DFT (r2SCAN) run on monoclinic Sn2Zn2Ba3 [C2/m], neutral Sn_i, periodic cell with 28 atoms finished: largest displacement magnitude among host-lattice atoms = 2.976 Å
DFT (r2SCAN) run on tetragonal SnRhSr [P4/nmm], neutral B_i, periodic cell with 24 atoms finished: largest displacement magnitude among host-lattice atoms = 0.724 Å
DFT-PBEsol run on tetragonal CoMn2Ge [P4/mmm], neutral N_i, periodic cell with 32 atoms finished: largest displacement magnitude among host-lattice atoms = 0.065 Å
DFT (r2SCAN) run on Cs2CdNiF6 [Fm-3m], neutral F interstitial, 30-atom cell (remark: not the ground state) finished: largest displacement magnitude among host-lattice atoms = 0.608 Å